Formula & Space group & Case & Functional & Remark & Result & measured \\
\hline
In$_2$Ga$_2$Al$_2$SbN$_5$ & C2 & - & PET-MAD-S 1.6 (machine-learned potential) & - & formation energy -0.4 eV per atom & - \\
calcium palladium oxide (CaPdO$_3$) & P6$_3$/mmc & under an applied pressure of 4 GPa & mBJ & - & m$_e$* 1.20 m_e & - \\
Zr2CoPtSi2 & C2/m & - & r2SCAN meta-GGA & - & formation energy -1.0 eV per atom & - \\
NbTa$_4$Mo intermetallic & C2/m & - & HSE06 hybrid DFT & - & computed bandgap energy 0.0 eV & - \\
uranium rhenium boride (UReB$_3$) & P6$_3$/mmc & +1.2% isotropic strain within the (0001) plane & r2SCAN meta-GGA & without LO-TO splitting & highest phonon wavenumber at q = 0 (without LO–TO splitting) 926 cm^-1 & - \\
Nb$_8$Au intermetallic & I4/mmm & +2% isotropic strain within the (001) plane & HSE06 hybrid DFT & - & computed bandgap energy 0.0 eV & - \\
Al$_4$B$_2$P$_5$Sb & P3m1 & - & HSE06 hybrid DFT & doubtful & N(E) within ~0.4 eV of E$_F$ 0.077 states/eV per atom & - \\
RhLiZnGa intermetallic & Pm & - & HSE06 hybrid DFT & - & N(E) within ~0.2 eV of E$_F$ 0.209 states/eV per atom & - \\
lanthanum nickel germanide (LaNi$_4$Ge) & Cmmm & - & DFT (PBEsol) & - & unit-cell parameter a 5.123 Å; lattice parameter b 8.344 Å; c-axis length 4.001 Å; ρ 8.666 g/cm³; average nearest-neighbor distance ⟨d$_{NN}$⟩ 2.498 Å & - \\
NiAs-type BeTe & - & under an applied pressure of 20 GPa & HSE06 hybrid DFT & - & computed bandgap energy 0.0 eV & BeTe (F-43m) at ambient pressure: band gap = 2.8 eV \\
Lu2AuCu & Pmc21 & - & r2SCAN meta-GGA & - & computed bandgap energy 0.0 eV & - \\
scandium cobalt antimonide (Sc$_5$Co$_4$Sb) & P4/mmm & ferromagnetic configuration & r2SCAN meta-GGA & doubtful & mean atomic volume 17 Å3/atom & - \\
Mg$_2$Co$_3$Ga intermetallic & R$\bar{3}$m & - & PBEsol+DMFT & - & maximum dynamically screened moment of a d shell in the paramagnetic state 0.715 μ_B; instantaneous d-shell moment (maximum over sites) 1.507 μ_B; quasiparticle mass enhancement 2.413 & - \\
lead zinc sulfide (Pb$_2$Zn$_3$S$_5$) & R3m & under an applied pressure of 6 GPa & HSE06 hybrid DFT & - & computed minimum direct energy gap 1.560 eV & - \\
Ag4In3Sb & Cmmm & - & DFT (PBEsol) & - & formation energy 0.1 eV per atom & - \\
Cu$_2$HPSe$_4$ & P1 & - & r2SCAN meta-GGA & - & unit-cell parameter a 5.336 Å; lattice parameter b 5.421 Å; c-axis length 6.631 Å; ρ 4.970 g/cm³; average nearest-neighbor distance ⟨d$_{NN}$⟩ 2.080 Å & - \\
lead zinc tin telluride (Pb$_2$ZnSnTe$_4$) & P4/mmm & - & DFT (PBEsol) & - & mean atomic volume 30 Å3/atom & - \\
MnCu$_3$Fe$_6$Al$_6$ intermetallic & C2 & -1% isotropic strain within the (010) plane & DFT (PBEsol) & - & net magnetic moment μ 0.2 Bohr magnetons per atom & - \\
lanthanum ruthenium silicide (LaRuSi$_2$) & Cmcm & - & HSE12s & - & θ$_D$ from the mean sound velocity 439.1 K & - \\
Zr2TiHfS8 & P-3m1 & - & rev-vdW-DF2 & - & mean atomic volume 21 Å3/atom & - \\
tetragonal ZnRhCo2C & P4/mmm & - & SevenNet-0 (machine-learned potential) & - & mean atomic volume 11 Å3/atom & - \\
ordered Ba$_{0.5}$Sr$_{0.5}$TlI$_3$ & R3 & uniaxial ε_[0001] = +4.5%, ε$_⊥$ = 0 & DFT (PBEsol) & - & m$_e$* 0.94 m_e & - \\
AgCu$_3$In$_3$ intermetallic & I4mm & - & optB88-vdW & doubtful: it includes the strain energy of another functional's geometry & formation energy 0.1 eV per atom & - \\
Ga$_2$SbNAs$_2$ & P3m1 & - & r2SCAN+D4 & - & N(E) within ~0.4 eV of E$_F$ 0.270 states/eV per atom & - \\